Calculated properties

Calculations on the P21/c monoclinic phase of Hf0.5Zr0.5O2 with Si dopants on 3.12% of cation sites and Ce co-dopants on 3.12% (zero stress, one Hf15Zr15SiCeO64 special quasirandom structure (SQS)) with HSE06 on r²SCAN+rVV10 geometries (remark: not checked against measurements) yield a highest occupied state relative to that of the ferroelectric Pca2_1 phase (anion alignment) of 0.02 eV and a conduction-band offset relative to the polar Pca21 phase (anion-aligned) of 0.16 eV. With HSE06 on r²SCAN+rVV10 geometries, we obtain for tetragonal HfO2:Si,Ti (P42/nmc, 6.25% Si and 6.25% Ti relative to all cations) (zero stress, one Hf28Si2Ti2O64 special quasirandom structure (SQS)) (remark: not checked against measurements; the polar phase is strongly distorted; the tetragonal cell is distorted, and is tetragonal only on average) a highest occupied state relative to that of the ferroelectric Pca2_1 phase (anion alignment) of -0.13 eV and a conduction-band offset relative to the polar Pca21 phase (anion-aligned) of -0.23 eV. With HSE06 on r²SCAN+rVV10 geometries, we obtain for tetragonal Hf0.5Zr0.5O2:Mg,Ta (P42/nmc, 3.12% Mg and 6.25% Ta relative to all cations) (zero stress, one Zr15Hf14Ta2MgO64 special quasirandom structure (SQS)) (remark: not checked against measurements; the tetragonal cell is distorted, and is tetragonal only on average) a highest occupied state relative to that of the ferroelectric Pca2_1 phase (anion alignment) of -0.11 eV and a conduction-band offset relative to the polar Pca21 phase (anion-aligned) of 0.12 eV. Calculations on monoclinic (P21/c) ZrO2 with Si on 3.12% of the cation sites and Ce on 3.12% of the cation sites (stress-free, one quasi-random Zr30SiCeO64 cell) with HSE06 on r²SCAN+rVV10 geometries (remark: not checked against measurements) yield a highest occupied state relative to that of the ferroelectric Pca2_1 phase (anion alignment) of -0.01 eV and a conduction-band offset relative to the polar Pca21 phase (anion-aligned) of 0.14 eV. Calculations on tetragonal (P42/nmc) Hf0.5Zr0.5O2 with Sr on 3.12% of the cation sites, compensating vacancies on 1.56% of the O sites and uncompensated vacancies on 1.56% of the O sites (stress-free, one quasi-random Zr16Hf15SrO62 cell) with HSE06 on r²SCAN+rVV10 geometries (remark: not checked against measurements; the tetragonal cell is distorted, and is tetragonal only on average) yield a highest occupied state relative to that of the ferroelectric Pca2_1 phase (anion alignment) of 0.19 eV and a conduction-band offset relative to the polar Pca21 phase (anion-aligned) of 0.09 eV. With HSE06 on r²SCAN+rVV10 geometries, we obtain for P42/nmc-phase Hf0.5Zr0.5O2 with 6.25% La cation substitution, charge-compensated by vacancies on 1.56% of O sites, plus uncompensated vacancies on another 1.56% of O sites (zero stress, one Hf15Zr15La2O62 special quasirandom structure (SQS)) (remark: not checked against measurements; the tetragonal cell is distorted, and is tetragonal only on average) a highest occupied state relative to that of the ferroelectric Pca2_1 phase (anion alignment) of -0.57 eV and a conduction-band offset relative to the polar Pca21 phase (anion-aligned) of 0.39 eV. Calculations on Tm-doped antipolar orthorhombic Pbca ZrO2 with 18.8% Tm on the cation sites and 4.69% charge-compensating O vacancies on the O sites (zero stress, one Zr26Tm6O61 special quasirandom structure (SQS)) with HSE06 on r²SCAN+rVV10 geometries (remark: not checked against measurements; the polar phase is strongly distorted; a more distorted form of the stress-free antipolar phase is lower; 4f levels left out) yield a highest occupied state relative to that of the ferroelectric Pca2_1 phase (anion alignment) of -0.06 eV and a conduction-band offset relative to the polar Pca21 phase (anion-aligned) of 0.02 eV. With HSE06 on r²SCAN+rVV10 geometries, we obtain for tetragonal ZrO2:Y,Mo (P42/nmc, 6.25% Y and 3.12% Mo relative to all cations) (zero stress, one Zr29Y2MoO64 special quasirandom structure (SQS)) (remark: not checked against measurements) a highest occupied state relative to that of the ferroelectric Pca2_1 phase (anion alignment) of -0.17 eV and a conduction-band offset relative to the polar Pca21 phase (anion-aligned) of 0.40 eV. Calculations on antipolar orthorhombic (Pbca) Hf0.5Zr0.5O2 with S on 1.56% of the anion sites (zero stress, one Hf16Zr16O63S special quasirandom structure (SQS)) with HSE06 on r²SCAN+rVV10 geometries (remark: not checked against measurements) yield a highest occupied state relative to that of the ferroelectric Pca2_1 phase (anion alignment) of -0.05 eV and a conduction-band offset relative to the polar Pca21 phase (anion-aligned) of -0.13 eV. With HSE06 on r²SCAN+rVV10 geometries, we obtain for antipolar orthorhombic HfO2 (Pbca) with 3.12% C substitution on the anion sublattice and 3.12% compensating vacancies on the O sublattice (variable-cell relaxation to zero stress, Hf32C2O60 supercell) (remark: not checked against measurements) a highest occupied state relative to that of the ferroelectric Pca2_1 phase (anion alignment) of -1.71 eV and a conduction-band offset relative to the polar Pca21 phase (anion-aligned) of -0.02 eV. Calculations on tetragonal (P42/nmc) HfO2 with Mg on 6.25% of the cation sites and Ta on 12.5% of the cation sites (stress-free, one quasi-random Hf26Ta4Mg2O64 cell) with HSE06 on r²SCAN+rVV10 geometries (remark: not checked against measurements; the tetragonal cell is distorted, and is tetragonal only on average) yield a highest occupied state relative to that of the ferroelectric Pca2_1 phase (anion alignment) of -0.25 eV and a conduction-band offset relative to the polar Pca21 phase (anion-aligned) of -0.15 eV.